* CaZnGa3 in I4mm, No. 107: DFT (r2SCAN) shear modulus 41 GPa, Young's modulus 102 GPa
* Lu3Th in P63/mmc, No. 194: DFT (r2SCAN) shear modulus 30 GPa, Young's modulus 75 GPa
* Li3SrMnN3 in R-3, No. 148: DFT (r2SCAN) shear modulus 65 GPa, Young's modulus 155 GPa
* AgBiCl4 in P2/c, No. 13: DFT (r2SCAN) shear modulus 8 GPa, Young's modulus 21 GPa
* Cu7Zn5 in P-1, No. 2: DFT (r2SCAN) shear modulus 47 GPa, Young's modulus 127 GPa
* HfOS in P213: r2SCAN+D4 shear modulus 66 GPa, Young's modulus 173 GPa
* alarsite (AlAsO4): DFT (r2SCAN) shear modulus 27 GPa, Young's modulus 64 GPa
* HfTe4 in P21/m, No. 11: DFT (r2SCAN) shear modulus 13 GPa, Young's modulus 30 GPa
* BaRuO4 in P21/c, No. 14: DFT (r2SCAN) shear modulus 18 GPa, Young's modulus 49 GPa
* Fe3Rh4Ge in P4/mmm, No. 123: DFT (r2SCAN) shear modulus 87 GPa, Young's modulus 230 GPa
* Ba7Sr8MoO16 in C2/m, No. 12: DFT (r2SCAN) shear modulus 43 GPa, Young's modulus 110 GPa
* Au2Ga2Sn in P63/mmc, No. 194: DFT (r2SCAN) shear modulus 26 GPa, Young's modulus 71 GPa
* Mg3Rh2Hg in C2/m, No. 12: DFT (r2SCAN) shear modulus 49 GPa, Young's modulus 127 GPa
* ScGa in Cmcm: DFT (PBEsol) shear modulus 42 GPa, Young's modulus 109 GPa
* NiSnF4 in P-1, No. 2: r2SCAN+U shear modulus 32 GPa, Young's modulus 74 GPa
* IrCuAl2 in Cmme, No. 67: DFT (r2SCAN) shear modulus 106 GPa, Young's modulus 270 GPa
* CsCl-type PdIn: DFT (r2SCAN) shear modulus 35 GPa, Young's modulus 97 GPa
* In15Ge16ReTe48 in C2, No. 5: r2SCAN+rVV10 shear modulus 15 GPa, Young's modulus 39 GPa
* Pb3Te2Br2 in C2/m, No. 12: r2SCAN+rVV10 shear modulus 8 GPa, Young's modulus 21 GPa
* Mn2Co3Si in P-3m1, No. 164: DFT (r2SCAN) shear modulus 129 GPa, Young's modulus 326 GPa
* YNi2Si in Pnma, No. 62: DFT (PBEsol) shear modulus 60 GPa, Young's modulus 158 GPa
* Li2Ga7 in Cm, No. 8: DFT (r2SCAN) shear modulus 45 GPa, Young's modulus 106 GPa
* Ag2ZrTe3 in C2/m, No. 12: DFT (r2SCAN) shear modulus 17 GPa, Young's modulus 44 GPa
* Mn3CoRu9 in P1, No. 1: DFT (r2SCAN) shear modulus 121 GPa, Young's modulus 308 GPa
* InVO2 in C2/m, No. 12: r2SCAN+U shear modulus 65 GPa, Young's modulus 169 GPa
* BaCaSi in Pnma, No. 62: r2SCAN+rVV10 shear modulus 21 GPa, Young's modulus 52 GPa
* SrCuF4 in I4/mcm, No. 140: r2SCAN+U+rVV10 shear modulus 27 GPa, Young's modulus 72 GPa
* K2AuAs in Cmcm, No. 63: DFT (r2SCAN) shear modulus 11 GPa, Young's modulus 29 GPa
* Sr3ZnV12O32 in Cm: r2SCAN+U shear modulus 31 GPa, Young's modulus 79 GPa
* ScTe5 in Cmcm, No. 63: r2SCAN+rVV10 shear modulus 12 GPa, Young's modulus 31 GPa
* Hf2SnC MAX phase in P63/mmc, No. 194: DFT (PBEsol) shear modulus 93 GPa, Young's modulus 231 GPa; vs measured: Young's modulus = 237 GPa (211 MAX phase)
* MnPdAs in P-62m, No. 189: DFT (r2SCAN) shear modulus 19 GPa, Young's modulus 54 GPa